Computed values

Crystal	Symmetry	Method	Average volume per atom [Å3/atom]
Y6AlN7	I4/mmm	r2SCAN meta-GGA	14.0
BaBiSe2F	P4/nmm	HSE06 hybrid DFT	27.2